Calculated properties

amorphous InGaZnO4 with a low mass density of 4.75 g cm⁻³, O atom (bonded to 1 In and 3 Zn; 3.75 Å from the defect) at interstitial H (charge +1; as a hydroxyl; nearest metals Zn at 2.4 Å, Zn at 2.4 Å, Ga at 2.7 Å, In at 2.9 Å and Zn at 3.4 Å) | LAK on r²SCAN geometries (remark: such values missed their lab check; a learned potential made the glass) | ¹⁷O QCC (C_Q): -2.41 MHz